Computed values

With r²SCAN ΔSCF, we obtain for an In atom (neighbours O at 2.11, 2.19, 2.24, 2.39 and 2.45 Å; H at 1.77 Å; nearest metal In at 3.30 Å; 1.77 Å from the defect) at an O vacancy holding two H (charge 0; as two H on metals; the missing O was bonded to 2 In and 1 Zn; nearest metals Zn at 1.9 Å, In at 2.2 Å, In at 2.4 Å, Zn at 3.2 Å and In at 3.4 Å) in In-Zn-O in the amorphous phase (In:Zn at. ratio 5:1) (remark: not checked against measurements; a learned potential made the glass; the structure isn't a minimum in HSE06) an In 3d chemical shift in binding energy, referenced to the average of all In sites in the defect-free film of -0.05 eV.